DFT results

Formula	Symmetry	Theory	Mean bond length between the Bi site and its 8 nearest neighbours [Å]
BiP2	P2_1/m	PBE+D3(BJ)	3.100